Calculated properties

Within r2SCAN, AuPd3Sc4 in Pm is found to have a Sc-site bond length averaged over the 7 nearest neighbours of 2.829 Å. C2I6Sc6Si in C2/m was studied in r²SCAN+D3(BJ), where its Sc-site bond length averaged over the 7 nearest neighbours equals 2.788 Å.